{"compound": "InScGaN3", "space_group": "P3m1, trigonal", "method": "SevenNet-l3i5 (machine-learned potential)", "cell volume per atom [A^3/atom]": 11.6}